First-principles data

Within r²SCAN+rVV10, Fm-3m Cs2TeCl6(100) on I41/a SrMoO4(001) is found to have a work of separation of 0.235 J m⁻², a d<sub>min</sub> (film–substrate) of 3.04 Å and a dipole potential step across the interface of -0.949 eV. Fm-3m CaS(100) on F-43m InP(110) was studied in r²SCAN+rVV10, where its work of separation equals 0.650 J m⁻², its d<sub>min</sub> (film–substrate) equals 2.81 Å and its dipole potential step across the interface equals -1.44 eV. P4mm BaTiO3(110) on P21/c La2Si2O7(011) was studied in r²SCAN+rVV10, where its work of separation equals 1.09 J m⁻², its d<sub>min</sub> (film–substrate) equals 2.31 Å and its dipole potential step across the interface equals 1.68 eV. P63/mmc Co(0001) on P6/mmm VB2(10-12) was studied in r²SCAN+rVV10, where its work of separation equals 4.27 J m⁻², its d<sub>min</sub> (film–substrate) equals 2.07 Å and its contact potential V<sub>c</sub> equals 1.18 eV. Within r²SCAN+rVV10, Fm-3m Ag(111) on F-43m GaP(111)B (remark: this method failed a lab check: work of separation) is found to have a work of separation of 1.45 J m⁻². the tetragonal Pd<sub>4</sub>Se(110)/cubic CaS(100) interface was studied in r²SCAN+rVV10 (remark: this method failed a lab check: work of separation), where its work of separation equals 1.46 J m⁻². the cubic SrS(100)/orthorhombic KAuO<sub>2</sub>(010) interface was studied in r²SCAN+rVV10, where its work of separation equals 0.234 J m⁻², its d<sub>min</sub> (film–substrate) equals 3.10 Å and its dipole potential step across the interface equals 0.548 eV. the hexagonal MoTe<sub>2</sub>(0001)/rhombohedral RbHoSe<sub>2</sub>(0001) interface was studied in r²SCAN+rVV10, where its work of separation equals 0.257 J m⁻², its d<sub>min</sub> (film–substrate) equals 3.61 Å and its dipole potential step across the interface equals 2.42 eV.